According to r²SCAN+D3(BJ)-ATM, cadmium at the indium position (site 6 of 6) in monoclinic ZnIn6GeN8 (No. 6) (1 of 12 replaced) has a theoretical HOMO-LUMO energy gap ΔEHL of 0.000 eV.

According to HSE03, tellurium at the chlorine position in cubic Cs2NaVCl6 (No. 225) (8.33% Te-doped) has a density of electronic states g(E) within roughly 0.4 eV on either side of the Fermi level of 0.006 states/eV per atom, a net magnetic moment of the simulation cell (spin only) of 3 μ_B and a maximum local spin moment of 1.851 μ_B.

At the HSEsol level, the tetragonal MnNi2 (001) surface (No. 141) (10.8 Å thick film) (remark: doubtful: it includes the strain energy of another functional's geometry) shows a surface energy per unit area of 1.66 J m-2.

According to r²SCAN+D3(BJ)-ATM, copper at the titanium position in geikielite (MgTiO3) (No. 148) (1 of 14 replaced) has a substitution energy of 10.28 eV.

At the r²SCAN+rVV10 level, the orthorhombic NiBi (100) surface (No. 63) (5.5 Å thick film) (remark: doubtful) shows a density of electronic states g(E) within roughly 0.2 eV on either side of the Fermi level of 0.484 states/eV per atom.

At the DFT-PBEsol level, manganese at the titanium position in tetragonal TiZn (No. 123) (1 of 16 replaced) shows a density of electronic states g(E) within roughly 0.4 eV on either side of the Fermi level of 0.964 states/eV per atom, a spin polarization near the Fermi level of 0.22 %, a net magnetic moment of the simulation cell (spin only) of 0.267 μ_B and a maximum local spin moment of 1.423 μ_B.

According to MACE-MPA-0 (machine-learned potential), orthorhombic B3AlNAs3 (No. 38) has a polycrystalline shear modulus in the Voigt-Reuss-Hill approximation of 59.97 GPa, an E_VRH of 157.0 GPa, a max. Γ phonon freq. (computed cell) of 550.0 cm^-1, a Hill-averaged Poisson ratio of 0.309, an aggregate compressional wave velocity VP of 6.861 km/s and a transverse acoustic velocity vT in polycrystalline form of 3.605 km/s.

According to r²SCAN+rVV10, the hexagonal Sc2CS (11-20) surface (No. 194) (6.8 Å thick film) has a surface energy per unit area of 1.92 J m-2.

At the DFT-PBEsol level, tetragonal CrPt2Pd (No. 123) shows a unit-cell parameter a of 3.853 Å and a cell parameter along the c axis of 3.846 Å.

According to DFT-PBEsol, orthorhombic CuGa2AsSe2 (No. 36) has a Debye temperature from elastic constants of 274.8 K.

According to DFT-PBEsol, cadmium at the titanium position (site 2 of 2) in D024 TiPt3 (No. 194) (1 of 8 replaced) has a substitution energy of 2.28 eV.

According to DFT-r2SCAN, a neutral Te vacancy in Y2Ni2Te (P-6m2) (35-atom cell, from the pure elements) has a formation energy E_f of 3.40 eV.

According to r²SCAN+SOC, the tetragonal Sc2RuZn4 (100) surface (No. 129) (16.7 Å thick film) has an electron work function of 4.07 eV.

According to DFT-PBEsol, WRu5Si4 (P4/mmm) has a polycrystalline shear modulus in the Voigt-Reuss-Hill approximation of 124.0 GPa, an E_VRH of 325.7 GPa, a single-crystal elastic constant C11 of 544.8 GPa, a single-crystal elastic constant C12 of 146.8 GPa, a single-crystal elastic constant C13 of 185.0 GPa and a single-crystal elastic constant C33 of 489.7 GPa.

According to r²SCAN+rVV10, the (001) surface of ferrous pseudobrookite (FeTi2O5) (20.0 Å thick film) (remark: doubtful: it includes the strain energy of another functional's geometry) has a surface energy per unit area of 1.42 J m-2.

According to MACE-MPA-0 (machine-learned potential), CrMo3Fe2 (Amm2) has a volume per atom of 13.9 Å3/atom.